Computed values

Ca3(AsO4)2 [R-3m] by r2SCAN shifted to the HSE06 gap → long-wavelength index of refraction 1.78, high-frequency dielectric constant 3.16, n(589 nm) 1.80, birefringence Δn at long wavelengths 0.015, Δn at 589 nm 0.014, Abbe's number 55
orthorhombic AgAuAl [Cmcm] by DFT (r2SCAN) → unscreened Drude plasma energy 7.66 eV, smallest eigenvalue of the unscreened plasma frequency tensor 7.15 eV, plasmonic FOM (−Re ε/Im ε) at 633 nm 0.60, solar absorptance α$_s$ (opaque) 25 %, daylight transmittance of a 10 nm film 22 %, width of the photon-energy range with hyperbolic dispersion 0.00 eV
tetragonal Mg$_3$IrPt$_2$ [P4/mmm] by DFT (r2SCAN) → modulus of rigidity (G) 37.4 GPa, E 103 GPa, transverse contraction ratio 0.38, mass density 12 g/cm3, bulk modulus (K) 143 GPa, A$_U$ 27
monoclinic Sr$_3$CoRhO$_6$ [C2/c] by r2SCAN+U → average volume of strontium atoms by Bader partitioning 15.8 Å3, average volume of cobalt atoms by Bader partitioning 10.9 Å3, average volume of rhodium atoms by Bader partitioning 10.4 Å3, average volume of oxygen atoms by Bader partitioning 13.1 Å3